Calculations on C on the Si site paired with interstitial F (C(Si)–Fᵢ) in quartz (silicon dioxide) (P3₂21, no. 154) (spin magnetic moments of 0 and 1 μB in charge states +1 and 0, respectively) with r²SCAN (remark: the same atoms are lower as another defect; it has rearranged away from the named sites; one vibration describes it poorly; such values missed their lab check) yield an effective phonon energy (charge +1, along the +1/0 configuration coordinate) of 40 meV and an effective phonon energy (charge 0, along the +1/0 configuration coordinate) of 45 meV.

With HISS, we obtain for Ga on the Sb site (GaSb) in gallium antimonide-I (spin magnetic moments of 0 and 1 μB in charge states 0 and -1, respectively) (remark: the spin is unsure; such values missed their lab check) an effective phonon energy (charge 0, along the 0/-1 configuration coordinate) of 9 meV, a relaxation energy (charge -1, from the geometry of charge 0) of 0.62 eV, a Huang Rhys factor (charge -1, from the geometry of charge 0) of 39, an effective phonon energy (charge -1, along the 0/-1 configuration coordinate) of 16 meV and an emission width at 0 K (electron capture at charge 0) of 0.20 eV.

With HISS, we obtain for Cl on the As site (ClAs) in ZB gallium(III) arsenide (spin magnetic moments of 1 and 0 μB in charge states +1 and 0, respectively) (remark: one charge is never the lowest (negative U); one vibration describes it poorly; such values missed their lab check) an effective phonon energy (charge +1, along the +1/0 configuration coordinate) of 12 meV, a Huang Rhys factor (charge 0, from the geometry of charge +1) of 41 and an effective phonon energy (charge 0, along the +1/0 configuration coordinate) of 17 meV.

Calculations on Ga on Zn's site next to Zn on Ga's site in InGaZnO4 (P2/m) (with its cations ordered, net spin 1 μB at charge +1 and 0 μB at charge 0, in a metastable form at charge +1) with DD-r²SCAN (remark: such values missed their lab check) yield an effective phonon energy (charge +1, along the +1/0 configuration coordinate) of 25 meV, a relaxation energy (charge 0, from the geometry of charge +1) of 1.29 eV, a Huang Rhys factor (charge 0, from the geometry of charge +1) of 38, an effective phonon energy (charge 0, along the +1/0 configuration coordinate) of 30 meV and an emission width at 0 K (electron capture at charge +1) of 0.52 eV.

With HSE06, we obtain for Fe on the La site (FeLa) in A-type lanthana (N↑ − N↓ equivalent to 6 μB at q = +3 and 7 μB at q = +2, higher-lying local minimum at q = +3) (remark: the same atoms are lower as another defect; may be a broken-symmetry spin state; such values missed their lab check) an effective phonon energy (charge +3, along the +3/+2 configuration coordinate) of 22 meV, a relaxation energy (charge +2, from the geometry of charge +3) of 1.09 eV, a Huang Rhys factor (charge +2, from the geometry of charge +3) of 37, an effective phonon energy (charge +2, along the +3/+2 configuration coordinate) of 25 meV and an emission width at 0 K (electron capture at charge +3) of 0.46 eV.

Calculations on As on the O site (AsO) in monoclinic zirconium dioxide (P2₁/c, no. 14) (at the O site with 3 Zr neighbors (average distance 2.09 Å), spin moment 1 μB in the +6 charge state and 0 μB in the +5 charge state, with the +6 charge state in a metastable structure) with HSE06 (remark: it has rearranged away from the named sites; one charge is never the lowest (negative U); an unsure charge correction; such values missed their lab check) yield an effective phonon energy (charge +6, along the +6/+5 configuration coordinate) of 37 meV, a relaxation energy (charge +5, from the geometry of charge +6) of 1.31 eV, a Huang Rhys factor (charge +5, from the geometry of charge +6) of 30, an effective phonon energy (charge +5, along the +6/+5 configuration coordinate) of 39 meV and an emission width at 0 K (electron capture at charge +6) of 0.61 eV.

Calculations on As on the Se site (AsSe) in zinc blende ZnSe (spin magnetic moments of 0 and 1 μB in charge states +1 and 0, respectively) with r²SCAN (remark: one vibration describes it poorly; one charge would lose its carrier to a band; such values missed their lab check) yield an effective phonon energy (charge +1, along the +1/0 configuration coordinate) of 17 meV, a Huang Rhys factor (charge 0, from the geometry of charge +1) of 120 and an effective phonon energy (charge 0, along the +1/0 configuration coordinate) of 19 meV.

With DD-r²SCAN, we obtain for Y on the Ti site (YTi) in anatase (titania) (spin magnetic moments of 1 and 0 μB in charge states 0 and -1, respectively) (remark: the same atoms are lower as another defect; such values missed their lab check) an effective phonon energy (charge 0, along the 0/-1 configuration coordinate) of 35 meV, a relaxation energy (charge -1, from the geometry of charge 0) of 1.57 eV, a Huang Rhys factor (charge -1, from the geometry of charge 0) of 37, an effective phonon energy (charge -1, along the 0/-1 configuration coordinate) of 39 meV and an emission width at 0 K (electron capture at charge 0) of 0.60 eV.

Calculations on a Hf vacancy defect paired with interstitial H (Vac(Hf)–Hᵢ) in monoclinic hafnia (P2₁/c, no. 14) (N↑ − N↓ equivalent to 0 μB at q = +1 and 1 μB at q = 0, higher-lying local minimum at q = 0) with r²SCAN (remark: one vibration describes it poorly; such values missed their lab check) yield an effective phonon energy (charge +1, along the +1/0 configuration coordinate) of 49 meV, a Huang Rhys factor (charge 0, from the geometry of charge +1) of 130 and an effective phonon energy (charge 0, along the +1/0 configuration coordinate) of 26 meV.

Calculations on Ge on the Ga site paired with Li on the Ga site (GeGa–LiGa) in wurtzite gallium(III) nitride (P6₃mc, no. 186) (spin magnetic moments of 1 and 0 μB in charge states 0 and -1, respectively) with r²SCAN (remark: such values missed their lab check) yield an effective phonon energy (charge 0, along the 0/-1 configuration coordinate) of 30 meV, a relaxation energy (charge -1, from the geometry of charge 0) of 0.58 eV, a Huang Rhys factor (charge -1, from the geometry of charge 0) of 12, an effective phonon energy (charge -1, along the 0/-1 configuration coordinate) of 44 meV and an emission width at 0 K (electron capture at charge 0) of 0.45 eV.

With r²SCAN, we obtain for As on the O site (AsO) in wurtzite zinc(II) oxide (P6₃mc, no. 186) (spin magnetic moments of 1 and 0 μB in charge states +4 and +3, respectively) (remark: it has rearranged away from the named sites; one charge is never the lowest (negative U); the same atoms are lower as another defect; an unsure charge correction; one charge would lose its carrier to a band; such values missed their lab check) an effective phonon energy (charge +4, along the +4/+3 configuration coordinate) of 18 meV, a relaxation energy (charge +3, from the geometry of charge +4) of 0.85 eV, a Huang Rhys factor (charge +3, from the geometry of charge +4) of 33, an effective phonon energy (charge +3, along the +4/+3 configuration coordinate) of 22 meV and an emission width at 0 K (electron capture at charge +4) of 0.39 eV.

Calculations on Zn on Al's site next to interstitial H in wurtzite AlN (P63mc) (net spin 1 μB at charge +1 and 0 μB at charge 0) with r²SCAN (remark: one charge would lose its carrier to a band; such values missed their lab check) yield an effective phonon energy (charge +1, along the +1/0 configuration coordinate) of 36 meV, a relaxation energy (charge 0, from the geometry of charge +1) of 0.40 eV, a Huang Rhys factor (charge 0, from the geometry of charge +1) of 6.2, an effective phonon energy (charge 0, along the +1/0 configuration coordinate) of 44 meV and an emission width at 0 K (electron capture at charge +1) of 0.43 eV.

Calculations on Y on the Zr site paired with an O vacancy defect (YZr–VO) in HZO (HfZrO₄) (Pc, no. 7) (1Hf+2Zr-coordinated O site (mean 2.11 Å), net spin polarization 1 μB in the +2 charge state and 0 μB in the +1 charge state) with DD-r²SCAN (remark: such values missed their lab check) yield an effective phonon energy (charge +2, along the +2/+1 configuration coordinate) of 28 meV, a relaxation energy (charge +1, from the geometry of charge +2) of 1.42 eV, a Huang Rhys factor (charge +1, from the geometry of charge +2) of 40, an effective phonon energy (charge +1, along the +2/+1 configuration coordinate) of 31 meV and an emission width at 0 K (electron capture at charge +2) of 0.58 eV.